Relaxed structures from a DFT study of gaseous TaCl4(NiPr2); name: tetrachloro(diisopropylamido)tantalum

They can include metastable forms and fragments. An ion may have rearranged or come apart. Learned potentials proposed many of the starting structures.

The neutral form of TaCl4(NiPr2) (6 C, 4 Cl, 14 H, 1 N and 1 Ta atoms, singlet), relaxed in ωB97X-D3(BJ):
26
pbc="F F F"
Ta -0.829 1.883 -0.896
Cl 1.165 3.096 -0.582
Cl -0.478 1.959 -3.155
Cl -1.865 3.477 0.439
Cl -2.981 1.031 -1.318
C 1.212 0.332 1.958
C -0.19 0.424 1.359
C -1.196 -0.547 1.973
N -0.162 0.292 -0.117
C 0.382 -0.948 -0.707
C 1.72 -0.669 -1.393
C -0.632 -1.599 -1.645
H 1.639 -0.673 1.822
H 1.881 1.07 1.492
H 1.168 0.535 3.038
H -0.557 1.448 1.571
H -1.27 -0.38 3.059
H -0.888 -1.592 1.814
H -2.192 -0.405 1.527
H 0.558 -1.636 0.134
H 1.584 0.002 -2.255
H 2.429 -0.192 -0.701
H 2.162 -1.609 -1.757
H -1.59 -1.771 -1.134
H -0.827 -0.964 -2.523
H -0.241 -2.563 -2.003

The cation of TaCl4(NiPr2) (6 C, 4 Cl, 14 H, 1 N and 1 Ta atoms, charge +1, doublet), relaxed in ωB97X-D3(BJ):
26
pbc="F F F"
Ta 1.67 1.472 0.653
Cl 2.856 -0.479 0.412
Cl 2.359 1.956 2.714
Cl -0.172 2.841 0.639
Cl 2.963 2.744 -0.636
C -0.59 -2.176 0.742
C -0.64 -0.67 1.037
C -0.162 -0.348 2.449
N 0.112 0.095 0.043
C -0.215 -0.085 -1.371
C 0.675 0.783 -2.253
C -1.707 0.167 -1.636
H 0.451 -2.532 0.724
H -1.122 -2.706 1.544
H -1.076 -2.435 -0.208
H -1.685 -0.323 0.935
H -0.797 -0.872 3.178
H 0.869 -0.693 2.622
H -0.253 0.724 2.683
H 0.009 -1.146 -1.585
H 1.744 0.566 -2.104
H 0.466 0.565 -3.31
H 0.477 1.856 -2.106
H -1.89 0.068 -2.715
H -1.988 1.186 -1.33
H -2.354 -0.556 -1.122

The anion of TaCl4(NiPr2) (6 C, 4 Cl, 14 H, 1 N and 1 Ta atoms, charge -1, doublet), relaxed in ωB97X-D3(BJ):
26
pbc="F F F"
Ta -0.801 1.932 -0.795
Cl 1.37 3.055 -0.737
Cl -0.747 2.034 -3.148
Cl -1.628 3.71 0.576
Cl -3.102 1.112 -0.922
C 1.144 0.348 2.029
C -0.223 0.352 1.341
C -1.196 -0.686 1.905
N -0.105 0.261 -0.114
C 0.451 -0.938 -0.731
C 1.721 -0.597 -1.514
C -0.598 -1.623 -1.611
H 1.654 -0.619 1.883
H 1.774 1.146 1.608
H 1.036 0.512 3.114
H -0.675 1.349 1.549
H -1.341 -0.537 2.987
H -0.81 -1.708 1.754
H -2.169 -0.597 1.399
H 0.726 -1.635 0.08
H 1.489 0.104 -2.332
H 2.46 -0.105 -0.864
H 2.169 -1.507 -1.948
H -1.501 -1.858 -1.03
H -0.902 -0.953 -2.431
H -0.195 -2.553 -2.048

The neutral form of TaCl3(NiPr2) (6 C, 3 Cl, 14 H, 1 N and 1 Ta atoms, doublet), relaxed in ωB97X-D3(BJ):
25
pbc="F F F"
Ta -1.807 1.226 0.799
Cl -3.616 0.208 -0.233
Cl -2.048 3.434 0.195
Cl -1.381 1.351 3.074
C 0.689 -1.485 1.651
C -0.459 -1.142 0.704
C -0.689 -2.188 -0.385
N -0.324 0.214 0.145
C 0.808 0.535 -0.731
C 1.663 1.631 -0.094
C 0.298 0.935 -2.115
H 0.521 -2.465 2.124
H 0.778 -0.725 2.441
H 1.643 -1.537 1.103
H -1.389 -1.121 1.326
H 0.196 -2.273 -1.035
H -1.556 -1.915 -1.005
H -0.875 -3.177 0.061
H 1.424 -0.375 -0.833
H 2.018 1.322 0.901
H 1.072 2.554 0.023
H 2.536 1.864 -0.723
H -0.324 1.843 -2.043
H -0.315 0.133 -2.553
H 1.136 1.15 -2.796

The cation of TaCl3(NiPr2) (6 C, 3 Cl, 14 H, 1 N and 1 Ta atoms, charge +1, singlet), relaxed in ωB97X-D3(BJ):
25
pbc="F F F"
Ta -1.82 1.147 0.834
Cl -3.681 0.114 0.114
Cl -1.79 3.243 0.095
Cl -1.676 1.135 3.076
C 0.676 -1.437 1.649
C -0.475 -1.114 0.703
C -0.706 -2.144 -0.397
N -0.334 0.262 0.133
C 0.819 0.572 -0.752
C 1.692 1.645 -0.108
C 0.319 0.95 -2.143
H 0.505 -2.414 2.124
H 0.769 -0.678 2.44
H 1.627 -1.494 1.1
H -1.406 -1.101 1.328
H 0.183 -2.233 -1.04
H -1.569 -1.874 -1.023
H -0.895 -3.13 0.05
H 1.398 -0.36 -0.824
H 2.022 1.34 0.897
H 1.153 2.602 -0.028
H 2.586 1.818 -0.725
H -0.256 1.889 -2.117
H -0.315 0.158 -2.567
H 1.174 1.103 -2.817

The anion of TaCl3(NiPr2) (6 C, 3 Cl, 14 H, 1 N and 1 Ta atoms, charge -1, singlet), relaxed in ωB97X-D3(BJ):
25
pbc="F F F"
Ta -1.842 1.165 0.854
Cl -3.422 0.27 -0.715
Cl -2.94 3.274 0.865
Cl -0.859 1.579 3.004
C 0.631 -1.471 1.672
C -0.473 -1.08 0.686
C -0.739 -2.162 -0.364
N -0.284 0.242 0.109
C 0.857 0.507 -0.748
C 1.733 1.601 -0.133
C 0.384 0.889 -2.153
H 0.401 -2.429 2.169
H 0.743 -0.692 2.44
H 1.594 -1.589 1.145
H -1.423 -1.004 1.301
H 0.154 -2.313 -0.994
H -1.579 -1.862 -1.007
H -0.984 -3.127 0.111
H 1.465 -0.415 -0.829
H 2.084 1.301 0.867
H 1.136 2.52 -0.009
H 2.606 1.826 -0.77
H -0.256 1.785 -2.091
H -0.223 0.081 -2.591
H 1.235 1.103 -2.822
